When the reaction SiHCl3* → SiHCl2* + Cl* on Si-terminated IrSi(011) (axes b < a < c) precovered with 19.1 Ir per nm² (1.57 nm² cell) is calculated with RPBE//rev-vdW-DF2 (remark: an adsorbed state may be short-lived; the surface itself rearranges; the saddle is mainly another motion than the bond's breaking), the Ea of the reverse step, with the products adsorbed apart as the reference is 1.72 eV.
We ran RPBE//rev-vdW-DF2 on the reaction RuCl* → Ru* + Cl* on Ru/Si-terminated CsCl-type RuSi(110) precovered with 14.4 Si per nm² (lateral cell area: 0.97 nm²) (remark: the surface itself rearranges) and found that its Ea of the reverse step, with the products adsorbed apart as the reference is 0.41 eV and its transition-state energy relative to that on the clean surface, both referenced to the gas phase is -2.39 eV.